hexagonal InCu₂Sb (space group P6̄m2, no. 187) by revPBE (remark: doubtful: it includes the strain energy of another functional's geometry) => ΔH_f 0.0 eV/atom